Computed values

transition-state theory on rev-vdW-DF2//r2SCAN+rVV10 gives the reaction O-H* + Ru(EtCp)2 → O-Ru(EtCp)* + EtCpH (Ru(EtCp)2 = bis(ethylcyclopentadienyl)ruthenium) at a full inhibitor layer of (3-aminopropyl)triethoxysilane (bound by APTES + H* → SiC7H18NO2* + C2H6O; 1.4 per nm²), less one molecule per cell, on a-SiO2 with a surface OH coverage of 4.1 per nm² (at a gas pressure of 10 Pa, in a 1.45 nm² simulation cell) (remark: not checked against measurements; one patch of a glass that a learned potential made; the slab has a lower form; with estimated vibrations) a log10 of the rate constant of desorption of the gaseous product in s⁻¹ (250 °C) of 7.4 and a log10 of the reaction probability per collision (250 °C) of -20.4.